Simulation summary

Calculations on the reaction O-AlMe2* → O-Al(CH2)* + CH4 (hydrogen transfer between ligands; following O-H* + AlMe3 → O-AlMe2* + CH4; the grafted Al is bonded to one O and one OH of the surface) on hydroxylated α-Al2O3(0001) with 15.3 bridging OH/nm² (1.37 nm² supercell) with r2SCAN+rVV10 yield a Bader charge of the reacting Al atom at the transition state of 2.47 e and a Bader charge of the reacting H atom at the transition state of 0.20 e.
With r2SCAN + dilute-defect thermodynamics, we obtain for ZrSi [No. 63] (Si-rich by 0.2 at.%) (remark: this method missed its lab check on diffusion in compounds; a lower path may exist) an effective activation energy at 300 °C of diffusion by the Si vacancy, formation plus migration (along b) of 9.00 eV, an effective activation energy at 300 °C of diffusion by the Zr vacancy, formation plus migration (along b) of 5.39 eV, an effective activation energy at 300 °C of diffusion by the Si antisite-vacancy pair, formation plus migration (along b) of 3.66 eV, an effective activation energy at 300 °C of diffusion by the Zr antisite-vacancy pair, formation plus migration (along b) of 15.17 eV, an effective activation energy at 300 °C of diffusion by the divacancy, formation plus migration (along b) of 6.78 eV and an effective activation energy at 300 °C of diffusion by the Si interstitial, formation plus migration (along b) of 5.72 eV.
With RPBE on rescaled rev-vdW-DF2 geometries, we obtain for inward diffusion of N at the Mo(111) surface (1.9 N atoms/nm², from its most stable site on the surface to that up to 2.15 Å deep) an overall barrier (without zero-point energy) of 3.09 eV.
With ωB97M(2)//PBE0-D3(BJ), we obtain for the gas-phase reaction Hf(vinyl)(OMe)3 → HfH(OMe)3 + C2H2 (remark: not checked against measurements) an activation enthalpy at 298 K (one step) of 201.3 kJ/mol.